Relaxed structures from a DFT study of one Ne atom in amorphous Sc2O3

They can include metastable forms, forms that only their symmetry keeps from distorting, and reference structures, such as a clean host or a free molecule. Many lattices were held, and may come from another functional. Learned potentials proposed many of the starting structures, and made any amorphous part.

A cell of the film (63 O and 42 Sc atoms), relaxed in r2SCAN+rVV10:
105
Lattice="11.0257 -0.1217 -0.1892 -0.119 10.6188 0.1694 -0.1896 0.1707 10.7749" pbc="T T T"
Sc 10.121 2.714 0.018
O 9.798 8.748 0.019
O 5.418 1.642 0.086
Sc 3.418 0.803 0.378
Sc 2.73 6.454 0.518
O 7.455 6.74 0.557
O 4.643 7.204 0.621
O 4.105 4.823 0.746
O 1.511 8.075 0.833
Sc 5.688 8.872 0.817
Sc 8.969 -0.047 0.872
O 9.427 4.384 0.947
O 6.619 4.063 1.022
O 8.297 1.791 1.386
O 0.072 0.145 1.485
O 0.586 3.083 1.625
O 10.362 6.722 1.745
Sc 5.671 5.861 1.846
Sc 6.228 1.607 1.914
Sc 2.795 3.488 1.861
O 2.591 1.197 2.157
Sc 0.23 8.735 2.203
O 2.047 5.46 2.254
O 5.38 10.352 2.26
Sc 8.19 3.69 2.394
Sc 8.366 7.228 2.385
O 8.974 9.184 2.517
Sc 0.041 4.932 2.569
O 6.334 7.853 2.57
O 4.633 2.688 2.719
Sc 0.641 1.455 3.004
O 7.376 5.375 3.367
O 9.781 3.776 3.64
O 4.594 5.456 3.585
O 7.163 2.488 3.821
O 1.33 8.225 3.792
O 9.859 0.921 3.918
Sc 3.424 1.484 4.044
O 1.948 3.053 3.964
Sc 2.563 6.337 3.999
Sc 5.552 9.114 3.953
Sc 5.624 3.776 4.19
O 9.151 7.361 4.235
O 0.702 5.586 4.525
O 3.955 7.865 4.521
Sc 8.981 9.72 4.453
O 1.711 0.472 4.666
O 4.334 10.47 4.927
Sc 9.082 2.464 4.982
O 7.052 10.07 5.026
Sc 0.014 7.384 5.242
Sc 8.136 6.054 5.319
Sc 2.565 9.27 5.34
O 4.728 2.401 5.402
Sc 4.968 6.359 5.566
O 6.67 7.403 5.626
O 10.54 9.255 5.623
Sc 1.2 3.936 5.717
Sc 6.131 0.912 5.813
O 3.119 5.147 5.858
O 5.932 4.616 6.107
O 10.721 2.425 6.19
O 1.742 7.634 6.281
O 8.657 4.429 6.463
Sc 1.138 0.905 6.618
O 7.855 1.884 6.72
O 9.836 6.754 6.675
Sc 4.048 3.508 7.007
O 2.268 2.625 7.059
O 4.562 7.193 7.318
Sc 6.305 8.603 7.284
O 2.369 10.099 7.254
O 0.893 5.061 7.531
Sc 2.491 6.352 7.512
Sc 10.108 8.7 7.459
Sc 7.055 3.71 7.634
O 5.65 10.457 7.576
O 10.685 0.172 7.767
Sc 9.95 5.118 7.885
O 8.201 8.888 7.924
Sc 9.597 1.849 7.979
O 5.427 2.545 8.293
O 3.556 4.739 8.641
O 8.51 3.657 9.078
O 6.167 5.062 9.146
O 0.432 8.607 9.125
Sc 2.496 9.331 9.072
O -0.112 3.171 9.201
Sc 1.682 3.952 9.247
O 6.044 8.157 9.233
Sc 5.807 0.598 9.26
O 9.142 6.444 9.349
Sc 4.823 6.645 9.286
O 2.88 7.328 9.303
Sc 7.95 8.256 9.825
O 1.87 0.306 9.899
O 9.464 1.07 9.916
Sc 4.826 3.704 10.205
O 4.206 10.087 10.214
Sc -0.116 10.438 10.164
O 0.975 5.596 10.328
Sc 7.78 5.159 10.387
O 2.819 2.893 10.62
Sc -0.241 7.231 10.605
O 7.031 10.096 10.698

A cell of the film (63 O and 42 Sc atoms), relaxed in r2SCAN+rVV10:
105
Lattice="11.0257 -0.1217 -0.1892 -0.119 10.6188 0.1694 -0.1896 0.1707 10.7749" pbc="T T T"
O 5.394 1.606 0.078
O 3.071 2.882 0.135
O 9.669 8.75 0.095
Sc 10.221 2.416 0.178
O 4.476 5.346 0.294
Sc 3.424 0.79 0.527
Sc 2.9 6.645 0.609
O 7.443 6.732 0.723
O 1.657 8.27 0.762
O 9.404 4.17 0.945
Sc 5.696 8.991 0.858
O 10.879 0.571 1.003
O 6.594 3.966 0.98
Sc 8.732 10.464 1.08
O 8.177 1.665 1.442
O 10.523 6.586 1.559
O 4.691 7.521 1.735
O 0.669 3.142 1.783
Sc 6.165 1.499 1.921
Sc 5.775 5.777 1.855
Sc 8.896 7.632 2.018
Sc 2.718 3.603 2.083
O 2.09 5.514 2.186
O 5.023 10.381 2.226
O 2.294 0.512 2.267
Sc 0.959 9.357 2.263
Sc 8.106 3.568 2.387
O 7.37 9.151 2.397
Sc -0.034 4.956 2.564
O 10 9.313 2.633
O 4.444 2.497 2.657
Sc 0.513 1.518 3.115
O 7.042 5.093 3.449
O 4.407 5.233 3.516
O 9.621 3.912 3.679
O 7.038 2.33 3.822
O 1.515 8.242 3.81
O 9.766 1.054 3.932
O 9.116 7.185 3.922
Sc 5.506 9.086 3.855
Sc 3.363 1.275 4.027
O 1.943 2.914 3.978
Sc 2.577 6.352 3.965
Sc 5.504 3.636 4.173
Sc 8.887 9.805 4.252
O 0.707 5.598 4.477
O 4.013 7.782 4.582
O 1.665 0.379 4.802
O 4.333 10.335 4.921
Sc -0.064 7.482 5.031
Sc 9.01 2.573 5.071
Sc 8.109 5.957 5.053
O 6.956 9.933 5.089
O 4.611 2.242 5.392
Sc 4.941 6.233 5.544
O 6.656 7.257 5.549
Sc 2.606 9.194 5.503
O 10.31 9.235 5.497
Sc 6.124 0.846 5.801
Sc 1.182 3.977 5.78
O 3.018 5.15 5.889
O 5.769 4.443 6.115
O 10.684 2.503 6.209
O 8.548 4.439 6.337
O 1.566 7.643 6.357
O 9.787 6.776 6.498
Sc 1.155 0.939 6.7
O 7.812 1.876 6.721
O 2.224 2.626 7.042
Sc 4.021 3.44 7.004
O 4.501 7.109 7.249
Sc 6.29 8.534 7.195
Sc 10.074 8.7 7.361
O 2.358 10.088 7.375
Sc 7.038 3.686 7.594
O 0.81 5.034 7.629
Sc 2.412 6.367 7.552
O 5.618 10.378 7.561
O 10.63 0.183 7.72
Sc 9.842 5.239 7.753
O 8.169 8.808 7.88
Sc 9.569 1.908 8.033
O 5.397 2.524 8.314
O 3.524 4.675 8.617
O 8.655 3.745 8.903
O 6.278 4.965 9.106
O 0.353 8.684 9.129
Sc 5.761 0.58 9.217
Sc 4.836 6.436 9.15
O 6.011 7.991 9.199
Sc 2.425 9.359 9.228
O 0.068 2.841 9.444
Sc 1.657 4.006 9.421
O 9.172 6.469 9.37
O 3.014 7.397 9.392
O 9.165 1.02 9.796
Sc 7.888 8.235 9.758
O 1.808 0.359 10.052
Sc -0.248 10.55 10.106
Sc 4.879 3.677 10.202
O 4.162 10.078 10.277
Sc 7.891 5.109 10.38
O 1.123 5.718 10.357
O 6.961 10.084 10.533
Sc -0.145 7.308 10.619

A cell of the film with one added Ne (1 Ne, 63 O and 42 Sc atoms), relaxed in r2SCAN+rVV10:
106
Lattice="10.5158 -0.1217 0.1076 -0.1169 10.9797 0.0817 0.1047 0.0824 10.8449" pbc="T T T"
Sc 0.834 6.773 0.204
O 3.897 1.443 0.353
O 5.016 7.87 0.373
O 6.137 10.701 0.825
Sc 10.173 1.326 1.005
O 7.803 8.082 0.983
O 3.499 10.007 0.995
Sc 6.686 3.831 1.238
O 8.135 5.371 1.174
O 2.564 6.959 1.335
Sc 2.593 2.831 1.389
O 10.385 8.225 1.383
O 8.887 10.624 1.427
O 5.48 5.477 1.502
Sc 9.762 4.189 1.579
O 8.399 2.573 1.771
O 1.21 0.205 1.873
Sc 4.8 0.579 2.021
Sc 3.883 8.445 2.123
O 0.569 2.906 2.198
O 0.126 5.948 2.159
Sc 8.854 6.936 2.333
Sc 7.188 9.614 2.25
O 5.83 2.475 2.462
O 3.071 4.364 2.693
Sc 10.272 9.677 2.726
O 3.318 1.711 2.929
Sc 2.037 5.989 3.101
O 5.781 8.414 3.119
Sc 5.537 6.381 3.336
O 6.489 0.024 3.451
Sc 7.603 1.701 3.519
O 8.667 8.71 3.531
O 3.806 10.102 3.474
Sc 2.247 0.174 3.71
Sc 4.391 3.288 3.776
O 3.526 7.232 3.795
O 7.527 6.279 3.855
O 9.39 0.774 4.088
Sc 0.079 2.6 4.156
O 9.189 3.993 4.379
O 0.914 9.559 4.357
O 5.39 4.861 4.583
O 1.145 6.538 4.832
Sc 5.314 9.75 4.895
Ne 4.511 1.027 5.067
O 1.283 1.185 5.139
O 6.864 2.658 5.103
Sc 8.068 7.811 5.245
Sc 7.415 4.701 5.308
Sc 2.323 8.182 5.365
O 3.585 3.111 5.527
O 1.003 3.714 5.486
Sc 10.397 5.14 5.728
Sc 10.061 10.642 5.866
O 6.331 8.319 5.989
O 3.617 9.648 6.112
O 8.73 6.221 6.237
O 6.154 -0.012 6.458
Sc 4.401 4.572 6.531
Sc 2.047 2.452 6.699
O 3.709 6.647 6.676
O 8.986 8.946 6.687
Sc 7.001 1.859 6.889
O 6.257 5.586 6.879
O 8.74 0.667 7.016
O 1.335 8.041 7.12
O 0.644 10.891 7.422
O 8.164 3.493 7.513
Sc 5.381 7.322 7.522
O 5.48 3.181 7.688
O 0.136 5.505 7.731
Sc 4.27 10.759 7.686
O 2.777 4.289 7.783
Sc 2.048 6.253 7.756
Sc 7.413 9.835 7.77
O 3.318 1.489 8.118
Sc 9.313 7.068 8.088
O 0.55 2.768 8.183
O 5.458 9.143 8.448
Sc 6.701 4.55 8.546
Sc 1.295 9.427 8.542
Sc 10.05 0.869 8.655
Sc 9.551 3.948 8.907
O 5.857 0.757 9.063
O 7.853 8.117 9.089
O 8.305 5.585 9.295
O 3.074 9.984 9.305
Sc 4.604 2.395 9.409
O 5.512 6.094 9.363
Sc 1.809 3.846 9.517
O 0.026 8.006 9.5
O 8.278 10.663 9.485
O 2.402 6.373 9.674
O 9.216 2.129 10.128
O 0.378 10.69 10.07
O 6.499 3.162 10.269
Sc 4.973 9.725 10.333
Sc 7.371 1.14 10.391
O 0.283 4.798 10.543
Sc 7.076 6.857 10.55
O 3.516 4.023 10.609
Sc 9.276 9.231 10.614
O 1.489 2.157 10.714
Sc 2.378 0.243 10.766
Sc 4.078 6.049 10.878

A cell of the film with one added Ne (1 Ne, 63 O and 42 Sc atoms), relaxed in r2SCAN+rVV10:
106
Lattice="10.5158 -0.1217 0.1076 -0.1169 10.9797 0.0817 0.1047 0.0824 10.8449" pbc="T T T"
Sc 0.813 6.771 0.248
O 4.994 7.865 0.251
O 3.877 1.454 0.394
O 6.084 10.683 0.769
O 7.82 8.121 0.861
O 3.457 9.976 0.909
Sc 10.187 1.408 0.982
Sc 6.728 3.825 1.221
O 8.164 5.421 1.23
O 2.581 6.893 1.339
O 5.539 5.523 1.41
O 10.404 8.308 1.426
O 8.849 10.713 1.394
Sc 2.6 2.775 1.486
O 1.189 0.288 1.784
O 8.444 2.634 1.792
Sc 9.773 4.256 1.761
Sc 4.762 0.542 1.994
Sc 3.895 8.427 2.041
O 0.614 2.959 2.247
Sc 7.167 9.626 2.183
O 0.173 6.031 2.255
Sc 8.855 7.042 2.297
O 5.857 2.464 2.42
O 3.179 4.3 2.766
Sc 10.304 9.862 2.778
O 5.813 8.364 3.008
O 3.346 1.618 3.065
Sc 2.13 5.907 3.158
Sc 5.541 6.352 3.291
O 6.495 0.038 3.407
O 3.895 10.048 3.361
Sc 7.631 1.694 3.475
O 8.586 8.815 3.488
O 7.529 6.292 3.839
O 3.586 7.226 3.76
Sc 4.502 3.145 3.865
O 9.427 0.734 4.031
Sc 2.485 0.059 4.162
Sc 0.134 2.548 4.172
O 9.263 4.003 4.363
Ne 10.22 7.34 4.417
O 0.932 9.609 4.365
O 5.37 4.851 4.585
Sc 5.337 9.838 4.831
O 6.884 2.69 5.04
O 1.541 6.267 5.103
O 1.241 1.173 5.25
Sc 8.014 7.835 5.205
Sc 7.45 4.731 5.269
O 1.048 3.661 5.503
Sc 2.559 8.042 5.469
O 3.753 2.853 5.643
Sc 10.458 5.085 5.795
O 3.447 9.991 5.87
Sc 10.039 10.606 5.855
O 6.301 8.403 5.958
O 8.748 6.215 6.204
O 6.023 0.106 6.34
Sc 4.432 4.554 6.526
O 8.956 8.938 6.645
O 3.799 6.755 6.742
Sc 6.956 1.888 6.844
Sc 2.06 2.457 6.762
O 6.291 5.543 6.862
O 8.656 0.644 6.973
O 1.419 8.067 7.116
O 0.573 10.857 7.428
O 8.185 3.453 7.547
Sc 5.559 7.322 7.635
Sc 4.182 10.879 7.624
O 5.47 3.178 7.716
Sc 2.061 6.248 7.724
Sc 7.323 9.833 7.676
O 2.789 4.307 7.755
O 0.121 5.503 7.767
Sc 9.201 7.025 8.086
O 0.542 2.774 8.223
O 3.245 1.534 8.265
O 5.3 9.24 8.297
Sc 6.72 4.511 8.55
Sc 1.234 9.415 8.547
Sc 9.986 0.87 8.604
O 7.465 7.908 8.737
O 5.824 0.754 9.02
Sc 9.549 3.929 8.981
O 3.01 10.008 9.238
O 8.292 5.557 9.359
O 5.473 5.994 9.355
O 8.236 10.534 9.433
Sc 4.6 2.426 9.469
Sc 1.809 3.902 9.563
O 10.419 7.901 9.605
O 2.32 6.299 9.681
O 0.361 10.76 10.043
O 9.166 2.075 10.097
Sc 4.911 9.738 10.241
Sc 7.351 1.068 10.34
O 6.513 3.127 10.277
O 0.251 4.791 10.644
Sc 7.001 6.823 10.573
Sc 2.349 0.294 10.735
O 1.492 2.233 10.736
O 3.517 4.012 10.65
Sc 9.373 9.34 10.707
Sc 4.049 6.013 10.851

A cell of the film with one added Ne (1 Ne, 63 O and 42 Sc atoms), relaxed in r2SCAN+rVV10:
106
Lattice="10.5158 -0.1217 0.1076 -0.1169 10.9797 0.0817 0.1047 0.0824 10.8449" pbc="T T T"
Sc 0.951 6.775 0.176
O 3.978 1.517 0.463
O 4.997 7.866 0.553
O 6.164 10.69 0.814
O 7.849 8 1.019
Sc 10.198 1.215 1.122
Sc 9.879 4.078 1.145
O 8.248 5.308 1.06
O 3.5 10.049 1.064
Sc 6.782 3.824 1.27
O -0.069 8.252 1.307
Sc 2.668 2.881 1.445
O 5.591 5.454 1.445
O 2.598 6.867 1.408
O 8.91 10.522 1.452
O 8.48 2.543 1.818
O 1.16 0.178 1.965
O 0.182 5.75 1.958
Sc 4.798 0.541 2.073
O 0.608 2.955 2.174
Sc 3.776 8.441 2.232
Sc 8.936 6.794 2.328
Sc 7.174 9.523 2.254
O 5.876 2.432 2.433
O 3.262 4.334 2.72
Sc 10.294 9.566 2.766
O 3.366 1.696 3.01
Sc 2.012 5.848 3.12
O 5.705 8.402 3.189
Sc 5.501 6.334 3.278
O 6.435 -0.025 3.446
Sc 7.54 1.661 3.536
O 8.66 8.649 3.511
Sc 2.134 0.275 3.725
O 3.654 10.07 3.678
O 7.496 6.238 3.811
O 3.457 7.154 3.848
Sc 4.549 3.177 3.865
O 9.319 0.805 4.063
Sc 10.457 2.594 4.147
O 9.111 4.016 4.548
O 0.868 6.786 4.531
O 0.866 9.668 4.47
O 5.342 4.882 4.608
Sc 5.258 9.745 4.942
O 1.077 1.369 5.121
O 6.724 2.662 5.081
O 1.192 4.017 5.051
Sc 8.008 7.815 5.215
Sc 7.354 4.713 5.368
Sc 2.257 8.115 5.379
O 3.717 2.933 5.615
Sc 10.361 5.295 5.607
Sc 9.999 10.689 5.86
Ne 3.22 0.572 5.996
O 6.345 8.396 6.045
O 8.657 6.258 6.223
O 5.973 0.095 6.379
Sc 1.909 2.753 6.413
O 3.8 9.225 6.431
Sc 4.355 4.609 6.527
O 3.498 6.553 6.63
O 8.948 8.963 6.654
Sc 6.893 1.892 6.927
O 6.113 5.713 6.879
O 8.65 0.665 7.064
O 1.177 7.937 7.096
O 8.069 3.57 7.412
Sc 5.123 7.513 7.397
O 0.622 10.778 7.412
O 0.089 5.499 7.543
O 2.671 4.287 7.709
O 5.407 3.273 7.764
Sc 7.458 9.839 7.815
Sc 4.372 10.735 7.823
Sc 1.978 6.213 7.908
O 0.478 2.711 7.975
Sc 9.371 7.144 8.014
Sc 6.679 4.674 8.499
O 5.567 9.201 8.544
Sc 1.362 9.337 8.548
Sc 10.09 0.812 8.668
O 3.121 1.602 8.713
Sc 9.582 3.981 8.735
O 5.97 0.868 8.974
O 7.986 8.175 9.142
O 8.355 5.608 9.217
O 3.155 9.943 9.318
Sc 1.912 3.366 9.371
O 5.554 6.196 9.393
O 0.074 7.958 9.505
O 8.349 10.676 9.536
Sc 4.732 2.488 9.562
O 2.618 6.837 9.649
O 0.467 10.635 10.063
O 9.311 2.176 10.156
O 0.507 4.793 10.206
O 6.608 3.208 10.292
Sc 7.446 1.153 10.404
Sc 7.184 6.813 10.521
Sc 4.992 9.622 10.46
Sc 2.51 0.349 10.598
O 3.489 4.062 10.555
Sc 9.332 9.183 10.633
O 1.456 2.095 10.844
Sc 4.13 6.074 10.876

A cell of the film with one added Ne (1 Ne, 63 O and 42 Sc atoms), relaxed in r2SCAN+rVV10:
106
Lattice="10.5158 -0.1217 0.1076 -0.1169 10.9797 0.0817 0.1047 0.0824 10.8449" pbc="T T T"
Sc 0.887 6.816 0.201
O 5.036 7.85 0.29
O 3.871 1.429 0.449
O 6.1 10.649 0.817
O 7.818 8.067 0.906
O 3.482 9.917 0.963
Sc 10.173 1.318 1.065
O 8.199 5.36 1.129
Sc 6.752 3.81 1.266
Sc 9.85 4.192 1.359
O 5.567 5.497 1.429
O 2.631 6.759 1.37
O 10.373 8.257 1.388
Sc 2.63 2.78 1.513
O 8.835 10.654 1.454
O 8.48 2.623 1.831
O 1.17 0.23 1.854
Sc 4.75 0.478 2.042
O 0.165 5.901 2.076
Sc 3.963 8.35 2.088
O 0.623 2.996 2.204
Sc 7.165 9.548 2.223
Sc 8.905 6.927 2.298
O 5.875 2.393 2.422
Ne 1.775 8.65 2.624
O 3.278 4.247 2.768
Sc 10.271 9.826 2.856
O 3.347 1.591 3.104
Sc 2.102 5.819 3.141
O 5.813 8.312 3.079
Sc 5.525 6.276 3.334
O 3.838 10.001 3.442
O 6.494 -0.033 3.463
Sc 7.634 1.641 3.484
O 8.663 8.684 3.502
O 7.535 6.209 3.833
O 3.576 7.114 3.803
Sc 4.565 3.083 3.898
O 9.452 0.738 4
Sc 0.139 2.66 4.135
Sc 2.469 0.125 4.27
O 0.856 9.716 4.535
O 9.259 3.951 4.589
O 5.378 4.796 4.638
O 1.076 6.712 4.679
Sc 5.286 9.828 4.907
O 6.856 2.644 5.027
O 1.312 3.944 5.192
Sc 7.994 7.814 5.194
O 1.179 1.311 5.297
Sc 7.466 4.692 5.342
Sc 2.344 8.113 5.386
O 3.835 2.769 5.694
Sc 10.476 5.226 5.695
O 3.379 10.077 5.943
Sc 9.994 10.655 5.898
O 6.276 8.396 5.989
O 8.742 6.252 6.178
O 5.986 0.116 6.394
Sc 4.444 4.569 6.545
Sc 2.066 2.612 6.629
O 8.896 8.962 6.645
O 3.733 6.713 6.704
Sc 6.939 1.894 6.851
O 6.273 5.567 6.888
O 8.622 0.666 7.03
O 1.383 8.048 7.105
O 8.155 3.508 7.472
O 0.539 10.807 7.465
O 0.138 5.567 7.644
Sc 5.481 7.334 7.63
O 2.754 4.362 7.737
Sc 7.286 9.834 7.704
Sc 4.131 10.965 7.68
O 5.473 3.183 7.764
Sc 2.09 6.299 7.852
Sc 9.197 7.088 8.043
O 0.495 2.75 8.07
O 5.244 9.253 8.304
O 3.155 1.719 8.361
Sc 6.732 4.524 8.566
Sc 1.261 9.389 8.572
Sc 9.987 0.845 8.652
Sc 9.607 4.004 8.813
O 7.457 7.943 8.771
O 5.801 0.746 9.086
O 8.333 5.576 9.299
O 3.013 10.101 9.271
Sc 1.869 3.532 9.449
O 5.488 5.994 9.36
Sc 4.654 2.429 9.546
O 8.23 10.552 9.475
O 10.403 7.897 9.577
O 2.505 6.799 9.677
O 9.214 2.108 10.141
O 0.36 10.709 10.09
O 6.544 3.13 10.313
Sc 4.913 9.72 10.266
Sc 7.37 1.062 10.395
O 0.439 4.806 10.367
O 3.484 4.009 10.611
Sc 7.02 6.816 10.566
Sc 9.356 9.288 10.721
Sc 2.343 0.235 10.819
O 1.461 2.126 10.788
Sc 4.071 6.004 10.852

A cell of the film with one added Ne (1 Ne, 63 O and 42 Sc atoms), relaxed in r2SCAN+rVV10:
106
Lattice="10.5158 -0.1217 0.1076 -0.1169 10.9797 0.0817 0.1047 0.0824 10.8449" pbc="T T T"
Sc 0.931 6.809 0.188
O 5.077 7.832 0.372
O 3.892 1.41 0.461
O 6.113 10.619 0.861
Sc 10.193 1.327 1.048
O 7.853 8.036 0.957
O 3.476 9.887 1.009
Sc 9.848 4.182 1.231
O 8.19 5.356 1.172
Sc 6.767 3.767 1.262
O 5.609 5.465 1.346
O 2.622 6.775 1.33
O 10.423 8.26 1.409
O 8.826 10.647 1.437
Sc 2.64 2.757 1.47
O 1.164 0.244 1.818
O 8.469 2.609 1.779
O 0.191 5.851 1.966
Sc 4.733 0.445 2.078
O 0.626 3.011 2.099
Sc 3.976 8.309 2.189
Sc 8.995 6.88 2.349
Sc 7.163 9.511 2.27
O 5.856 2.381 2.424
O 3.293 4.208 2.705
Sc 10.255 9.83 2.75
Ne 1.792 8.553 2.885
O 3.315 1.558 3.124
Sc 2.129 5.798 3.158
O 5.909 8.249 3.216
Sc 5.557 6.178 3.28
Sc 7.603 1.645 3.454
O 8.73 8.618 3.529
O 3.845 9.97 3.485
O 3.713 6.876 3.633
O 6.375 10.929 3.585
O 9.438 0.888 3.93
Sc 4.521 3.072 3.885
O 7.591 6.13 3.866
Sc 0.212 2.714 4.027
Sc 2.468 0.078 4.329
O 0.81 6.689 4.508
O 0.633 9.885 4.511
O 9.293 3.92 4.607
O 5.443 4.744 4.641
O 6.892 2.618 5.036
O 1.431 4.018 5.046
Sc 5.208 9.91 5.019
Sc 7.723 7.802 5.096
O 1.156 1.397 5.268
Sc 7.481 4.61 5.345
Sc 0.116 8.235 5.505
O 3.901 2.805 5.71
Sc 10.484 5.112 5.702
Sc 9.981 0.024 5.76
O 3.448 10.551 5.999
O 9.049 6.613 6.108
O 6.202 8.491 6.095
O 8.857 9.201 6.262
O 6.083 0.141 6.483
Sc 2.148 2.628 6.583
Sc 4.522 4.617 6.553
Sc 6.949 1.928 6.887
O 6.463 5.648 6.858
O 3.922 6.579 6.899
O 8.64 0.786 7.122
O 1.062 7.944 7.162
O 8.2 3.603 7.368
O 0.47 10.694 7.408
O 0.163 5.432 7.632
Sc 4.306 0.069 7.699
O 2.745 4.349 7.67
Sc 2.164 6.31 7.742
Sc 5.562 7.357 7.721
Sc 7.328 9.839 7.671
O 5.523 3.24 7.79
O 0.536 2.669 8.017
Sc 9.286 6.921 8.2
O 3.203 1.779 8.395
O 5.325 9.278 8.401
Sc 6.8 4.566 8.561
Sc 1.274 9.371 8.58
Sc 10.063 0.788 8.688
O 7.597 7.931 8.724
Sc 9.652 3.887 8.784
O 5.833 0.79 9.148
O 3.029 10.095 9.277
Sc 1.924 3.501 9.384
O 8.409 5.494 9.386
O 5.57 5.996 9.392
O 8.256 10.536 9.481
Sc 4.711 2.471 9.599
O 2.531 6.801 9.6
O 10.419 7.86 9.647
O 9.25 2.098 10.117
O 0.389 10.634 10.074
O 6.611 3.13 10.301
O 0.48 4.76 10.293
Sc 4.93 9.695 10.334
Sc 7.408 1.033 10.423
O 3.508 4.008 10.586
O 1.476 2.084 10.729
Sc 7.03 6.733 10.713
Sc 9.332 9.239 10.709
Sc 2.363 0.202 10.83
Sc 4.064 6.023 10.826
